DFT results

| crystal | case | functional | result |
|---|---|---|---|
| ligand-exchange pathway from WH₃Cl₃ + BH₃ to WH₄Cl₂ + BH₂Cl in the gas phase | - | ωB97X-D3(BJ) | d(W-Cl) for the reacting bond of reactant 1 2.26 Å; Mayer bond order (MBO) of the reactive W–Cl bond in the first reactant 1.15; q_Hirshfeld(W) in the first reactant 0.44 e; length of the reacting B–H bond in the second reactant 1.20 Å; Mayer bond order in reactant 2 of the B–H bond involved in the reaction 0.98; B Hirshfeld charge (reactant 2) 0.18 e |
| first-order saddle point on the gas-phase ligand-exchange pathway from WO(CH₃)Cl₃ + Al(CH₃)₃ to WO(CH₃)₂Cl₂ + Al(CH₃)₂Cl | singlet path, step 2 of 2 | ωB97X-D3(BJ) | W-Cl internuclear distance for the bond broken in going from reactants to products 2.93 Å; Mayer bond order of the reaction's scissile W–Cl bond 0.28; Al-C internuclear distance for the bond broken in going from reactants to products 2.38 Å; Mayer bond order of the reaction's scissile Al–C bond 0.28; tungsten–carbon distance for the bond that the reaction forms 2.22 Å; W-C MBO (bond formed on reaction) 0.89 |
| reaction of WCl₆ with PH₃ to form W(PH₂)Cl₅ and HCl in the gas phase | - | ωB97X-D3(BJ) | d(W-Cl) for the reacting bond of reactant 1 2.27 Å; Mayer bond order (MBO) of the reactive W–Cl bond in the first reactant 1.17; q_Hirshfeld(W) in the first reactant 0.57 e; length of the reacting H–P bond in the second reactant 1.42 Å; Mayer bond order in reactant 2 of the H–P bond involved in the reaction 0.98 |
| first-order saddle point on the gas-phase ligand-exchange pathway from WH₃(O)Cl + SiH₄ to WH₄(O) + SiH₃Cl | singlet path | ωB97X-D3(BJ) | interatomic distance R(W-Cl) of the cleaving bond 2.46 Å; MBO(W–Cl) for the breaking bond 0.55; interatomic distance R(Si-H) of the cleaving bond 1.71 Å; MBO(Si–H) for the breaking bond 0.43; bond-forming W···H distance 1.80 Å; Mayer bond order between the bond-forming W and H atoms 0.49 |
| the gas-phase ligand exchange WBr5 + SiCl4 → WBr4Cl + SiBrCl3 | - | ωB97X-D3(BJ) | length of the newly formed W–Cl bond in the first product 2.21 Å; Mayer bond order of the first product's new tungsten–chlorine bond 1.25; Hirshfeld charge of W in the first product 0.41 e; length of the newly formed Si–Br bond in the second product 2.18 Å; second-product Mayer bond order for the newly created Si–Br bond 1.25; Hirshfeld (stockholder) charge on the second product's Si atom 0.32 e |